Simulation summary

Formula & Space group & Functional & Theoretical band-gap energy [eV] \\
\hline
Ir-Co-Ni-Al compound Ir$_{2}$CoNiAl$_{4}$ & #99 & HSE12 & 0.0 \\